a-In-Ga-O (cation ratio In:Ga = 1:2), Ga atom (bonded to 4 O; 3.38 Å from the defect) at an O vacancy (charge +2; the missing O was bonded to 1 In and 2 Ga; nearest metals Ga at 2.1 Å, Ga at 2.4 Å, Ga at 2.8 Å, In at 3.2 Å and Ga at 3.4 Å)
functional: LAK on r2SCAN geometries
remark: such values missed their lab check; a learned potential made the glass; includes a lasting rearrangement of the glass
NQCC C_Q for Ga-71: 19.1 MHz